When a slab model of the (110) surface of MoWNb (t_film ≈ 8 Å, surface ∥ parent {10-10}_hex) is calculated with HSE06, the density of states N(E) averaged over approximately E_F ± 0.2 eV is 0.617 states/eV per atom.
We ran r2SCAN+SOC on the Sc3PTe(0 1 0) surface [P21/m] (3.9 Å slab) and found that its density of states N(E) averaged over approximately E_F ± 0.2 eV is 0.897 states/eV per atom.
When Cu3Sc3SiGe2 [P-62m] is calculated with HSE06, the density of states N(E) averaged over approximately E_F ± 0.2 eV is 0.114 states/eV per atom.
We ran r²SCAN on the (100) surface of Tc2P3 [C2/m] (5.1 Å film) and found that its density of states N(E) averaged over approximately E_F ± 0.2 eV is 0.537 states/eV per atom.